optB86b-vdW on r²SCAN geometries predicts that cobalt on a lattice site in elemental ruthenium (Ru) (space group P63/mmc) has a μ(Co) of 0.0 Bohr magnetons.